Simulation summary

Ti3CoPd2Ge3 (Amm2) by PET-OMat-S (machine-learned potential) -> bulk modulus 150 GPa